First-principles data

RbAuF4 (I4/mcm) by r²SCAN => centre of the most intense infrared absorption band 583 cm-1, band strength A of the most intense IR absorption 321 km/mol, summed IR intensity ΣI_IR 759 km/mol, largest ω$_{LO}$ among the polar modes 632 cm-1
tin monosulfide (Cmc2$_{1}$) by r2SCAN+rVV10 and r2SCAN => centre of the most intense infrared absorption band 164 cm-1, band strength A of the most intense IR absorption 535 km/mol, summed IR intensity ΣI_IR 1448 km/mol, largest ω$_{LO}$ among the polar modes 296 cm-1
CdZnSeS (P3m1) by r²SCAN => centre of the most intense infrared absorption band 250 cm-1, band strength A of the most intense IR absorption 320 km/mol, summed IR intensity ΣI_IR 908 km/mol, largest ω$_{LO}$ among the polar modes 330 cm-1
calcium bismuth oxide (Ca$_{2}$Bi$_{2}$O$_{5}$) (P$\bar{1}$) by r²SCAN => centre of the most intense infrared absorption band 494 cm-1, band strength A of the most intense IR absorption 495 km/mol, summed IR intensity ΣI_IR 6990 km/mol, largest ω$_{LO}$ among the polar modes 659 cm-1
calcium cadmium antimonide (CaCd$_{2}$Sb$_{2}$) (P$\bar{3}$m1) by r2SCAN+rVV10 and r2SCAN => centre of the most intense infrared absorption band 150 cm-1, band strength A of the most intense IR absorption 857 km/mol, summed IR intensity ΣI_IR 1428 km/mol, largest ω$_{LO}$ among the polar modes 194 cm-1
Cu$_{2}$Al$_{2}$TeSe$_{3}$ (C2) by r²SCAN => centre of the most intense infrared absorption band 314 cm-1, band strength A of the most intense IR absorption 460 km/mol, summed IR intensity ΣI_IR 1892 km/mol, largest ω$_{LO}$ among the polar modes 374 cm-1
silicon diselenide (I4/mcm) by r2SCAN+rVV10 and r2SCAN => centre of the most intense infrared absorption band 382 cm-1, band strength A of the most intense IR absorption 785 km/mol, summed IR intensity ΣI_IR 958 km/mol, largest ω$_{LO}$ among the polar modes 468 cm-1
rubidium silver oxide (RbAgO) (I4/mmm) by r²SCAN => centre of the most intense infrared absorption band 500 cm-1, band strength A of the most intense IR absorption 470 km/mol, summed IR intensity ΣI_IR 622 km/mol, largest ω$_{LO}$ among the polar modes 542 cm-1